Compound, System, Method, Remark, Result
"Si0.5Ge0.5(100)-(2×1), with one H on each dimer atom", "B atom (in BCl2; bonded to 2 Cl, and to Si of the surface) of the adsorbed product of the step Si-H* + BCl3 → Si-BCl2* + HCl, coverage 0.82 per nm²", r2SCAN ΔSCF on r2SCAN+rVV10 geometries, "not checked against measurements; one random arrangement of the alloy; the product may have lower forms; less sure, as electrons probably drifted into a level that the hole pulls down", "B 1s XPS peak shift in binding energy, referenced to B with 3 bonded Cl neighbours in BCl3 vapour -4.36 eV; final-state effect on the B 1s core-electron binding energy shift from B bonded to 3 Cl in gaseous BCl3 -2.94 eV"
wurtzite beryllium monoxide, "vacancy–B complex (V_O–B_Be), charge +1, atom: B with 3 O at 1.53 Å, part of the defect", HSE06 ΔSCF on r2SCAN geometries, "such values missed their lab check, which had only other elements", ΔEB(B 1s) relative to B_Be (q = +1) -1.87 eV